Q: What does rev-vdW-DF2 give for Sn6Se11S (space group Cm)?
A: The energy of mixing from SnS2 and SnSe2 in the R-3m structure is 2.479 meV/atom.